Calculated properties

- gas-phase reaction Hf(OMe)4 + NH3 → Hf(NH2)(OMe)3 + MeOH: PBE0-D3(BJ) (remark: not checked against measurements) reaction enthalpy at 298 K 70.3 kJ/mol, reaction entropy at 298 K and 1 bar 42 J/(mol K)
- insertion channel of the gas-phase SiH2 + InF3 reaction leading to In(SiH2F)F2: r²SCAN-D4//ωB97X-D3(BJ) reaction enthalpy at 298 K -379.5 kJ/mol
- gas-phase reaction HfCl4 + H2O → HfCl3(OH) + HCl: r²SCAN-D4//PBE0-D3(BJ) (remark: not checked against measurements) reaction enthalpy at 298 K 12.7 kJ/mol
- gas-phase reaction BiCl3 + H2O → BiCl2(OH) + HCl: ωB97M(2)//PBE0-D3(BJ) (remark: not checked against measurements) reaction enthalpy at 298 K 51.5 kJ/mol
- gas-phase reaction TiHCl3 → TiCl2 + HCl: ωB97M-V//PBE0-D3(BJ) (remark: not checked against measurements; unsure, as CCSD(T) disagrees) reaction enthalpy at 298 K 196.0 kJ/mol, Gibbs energy of reaction at 298 K and 1 bar 151 kJ/mol, Gibbs energy of reaction at 500 K and 1 bar 120 kJ/mol, Gibbs energy of reaction at 700 K and 1 bar 90 kJ/mol
- gas-phase reaction Al(CH3)I2 → AlI2 + CH3: RPBE//PBE0-D3(BJ) (remark: not checked against measurements) reaction enthalpy at 298 K 289.0 kJ/mol
- the gas-phase reaction AsH2(SMe) → AsH + MeSH: PBE0-D3(BJ) (remark: not checked against measurements) reaction enthalpy at 298 K 176.3 kJ/mol, reaction entropy at 298 K and 1 bar 148 J/(mol K)
- the gas-phase silylation RhCl3 + SiH4 → Rh(SiH3)Cl2 + HCl: ωB97M-V//ωB97X-D3(BJ) (remark: not checked against measurements; a ground state's spin is unsure) reaction enthalpy at 298 K -96.9 kJ/mol, Gibbs energy of reaction at 100 °C and 1 bar -105.2 kJ/mol, Gibbs energy of reaction at 200 °C and 1 bar -107.5 kJ/mol, Gibbs energy of reaction at 300 °C and 1 bar -109.9 kJ/mol, Gibbs energy of reaction at 400 °C and 1 bar -112.4 kJ/mol
- gas-phase oxidative-addition pathway from NiCl2 + HCl to NiHCl3: PW6B95-D3(BJ)//ωB97X-D3(BJ) (remark: the same calculation in ωB97M-V missed its lab check on transition metals' reaction enthalpies; a species has a lower, rearranged form) reaction enthalpy at 298 K 209.3 kJ/mol
- homogeneous gas reaction in which Zn(C2H5)2 and BH3 swap ligands to yield ZnH(C2H5) and BH2CH2CH3: CCSD(T)//ωB97X-D3(BJ) (remark: not checked against measurements) reaction enthalpy at 298 K -27.7 kJ/mol
- gas-phase reaction Al(C2H5)Cl2 → Al(CH2)Cl2 + CH3: rev-vdW-DF2//PBE0-D3(BJ) (remark: not checked against measurements) reaction enthalpy at 298 K 347.1 kJ/mol
- the gas-phase reaction Ti(NEt2)(OMe)3 → TiH(OMe)3 + EtN=CHMe: CCSD(T)//PBE0-D3(BJ) (remark: not checked against measurements) reaction enthalpy at 298 K 171.8 kJ/mol
- the gas-phase protolysis TiBr4 + HN(CH3)2 → Ti(N(CH3)2)Br3 + HBr: CCSD(T)//ωB97X-D3(BJ) (remark: the same calculation in ωB97M-V missed its lab check on transition metals' reaction enthalpies) reaction enthalpy at 298 K 20.7 kJ/mol
- gas-phase oxidative addition of H2 to Ir(acac)(CO) to give IrH2(acac)(CO), acac: acetylacetonate: ωB97M-V//ωB97X-D3(BJ) (remark: this method missed its lab check on transition metals' reaction enthalpies) reaction enthalpy at 298 K -193.2 kJ/mol, Gibbs energy of reaction at 100 °C and 1 bar -149.7 kJ/mol, Gibbs energy of reaction at 200 °C and 1 bar -137.7 kJ/mol, Gibbs energy of reaction at 300 °C and 1 bar -125.6 kJ/mol, Gibbs energy of reaction at 400 °C and 1 bar -113.4 kJ/mol
- gas-phase reaction Si(CH3)3(N(CH3)2) + Si(NH2)4 → Si(CH3)3(NHSi(NH2)3) + HN(CH3)2, second reactant: a molecular model of an amino group; surface modeled: silicon nitride: ωB97M-V//ωB97X-D3(BJ) (remark: not checked against measurements) reaction enthalpy at 298 K -13.8 kJ/mol, Gibbs energy of reaction at 100 °C and 1 bar -15.1 kJ/mol, Gibbs energy of reaction at 200 °C and 1 bar -15.0 kJ/mol, Gibbs energy of reaction at 300 °C and 1 bar -14.7 kJ/mol, Gibbs energy of reaction at 400 °C and 1 bar -14.4 kJ/mol
- the gas-phase reaction Al(CH3CH2CH2CH2)(CH3)2 → Al(C2H4)(CH3)2 + C2H5: RPBE//PBE0-D3(BJ) (remark: not checked against measurements) reaction enthalpy at 298 K 248.6 kJ/mol
- gas-phase reaction IrBr3 + SiH4 → IrHBr2 + SiH3Br: r²SCAN-D4//PBE0-D3(BJ) (remark: not checked against measurements; a ground state's spin is unsure) reaction enthalpy at 298 K -68.6 kJ/mol
- gas-phase reaction SiH3(OiPr) → SiH3(OH) + propene: CCSD(T)//PBE0-D3(BJ) (remark: not checked against measurements) reaction enthalpy at 298 K 58.0 kJ/mol
- gas-phase reaction Ni(EtCp)2 → NiH(EtCp) + cyclo[C(CHCH3)CHCHCHCH]: r²SCAN+rVV10//PBE0-D3(BJ) (remark: not checked against measurements) reaction enthalpy at 298 K 268.4 kJ/mol
- gas-phase reaction Al(CH3O)(CH3)2 → Al(CH3O)(CH3) + CH3: ωB97M(2)//PBE0-D3(BJ) (remark: not checked against measurements) reaction enthalpy at 298 K 350.9 kJ/mol
- gas-phase reaction RuF3 → RuF2 + F: CCSD(T)//PBE0-D3(BJ) (remark: not checked against measurements; spin-orbit coupling is treated only roughly) reaction enthalpy at 298 K 300.2 kJ/mol
- gas-phase reaction Si(OCH3)3(CH2CH2CH3) + cyclo[OSiH2OSiH2OSiH2OSiH2] → Si(OCH3)2(CH2CH2CH3)(OSiH2OSiH2OSiH2OSiH2OCH3), second reactant: a molecular model of a siloxane ring of four Si; surface modeled: silica: r²SCAN-D4//ωB97X-D3(BJ) (remark: not checked against measurements) reaction enthalpy at 298 K -36.6 kJ/mol
- gas-phase reaction SiI3OC(CH3)(CHC(CH3)(O)) → CH3CCC(CH3)O + SiI3OH: ωB97M-V//PBE0-D3(BJ) (remark: not checked against measurements) reaction enthalpy at 298 K 149.2 kJ/mol
- gas-phase reaction Zr(NHiPr)(NMe2)3 → Zr(NH2)(NMe2)3 + propene: r²SCAN-D4//PBE0-D3(BJ) (remark: not checked against measurements) reaction enthalpy at 298 K 71.7 kJ/mol